DFT results

* VTiSi2C4 in P3m1, on the lattice of WTiSi2C4: PBEsol DOS within ~0.2 eV of EF 0.317 states/eV per atom
* YNiSi₂ in #38: PBEsol DOS within ~0.2 eV of EF 0.518 states/eV per atom, ⟨vF⟩ 3.529 10⁵ m/s